Calculated properties

Al1 Ho1 Ni4 in Cmmm, #65, (010) surface plane, treated as non-magnetic / r2SCAN / surface energy: 2.0 J/m^2
Pt3InSn in R-3m, (01-18) surface / r2SCAN / surface energy: 1.2 J/m^2
Y3CuGeS7 in P63, (10-10) surface / r2SCAN / surface energy: 0.7 J/m^2
Zr<sub>3</sub>W<sub>2</sub>GaC<sub>4</sub> (20-21) in P6<sub>3</sub>/mmc, No. 194 / r2SCAN / surface energy: 2.5 J/m^2